Computed values

An isolated sheet of BiInSb2Te6 [Cm] (2-layer slab) was studied in DFT (LDA) (remark: doubtful), where its ionization energy equals 4.8 eV.

Within DFT (PBEsol), the (11-20) face of CGePb2 [R3m] (6.2 Å slab) is found to have a density of states within about 0.2 eV of the Fermi level of 0.367 states/eV per atom.

The (100) surface of LaSiGeTaO8 [I-4m2] (10.4 Å film) was studied in rSCAN, where its ionization energy equals 7.2 eV.

The (11-20) face of Al2AsBi [R3m] (6.4 Å slab) was studied in DFT (PBEsol), where its surface energy equals 0.6 J/m2.

Within DFT (PBE), Ga2InN6Sc3 [R3] is found to have a bulk modulus of 140 GPa.

Within PBE+D3(BJ), Ir2Cl3Br3 [Pm] is found to have a lattice constant a of 6.208 Å, a lattice constant b of 6.336 Å and a lattice constant c of 10.72 Å.

Within DFT (LDA), the (110) face of Ni (nickel) [Fm-3m] (7.3 Å slab) is found to have a net magnetic moment of 0.7 μB/atom.

Within DFT (r2SCAN), the (11-20) surface of In2Al3P4As [R3m] (6.0 Å film) is found to have an electron affinity of 4.9 eV.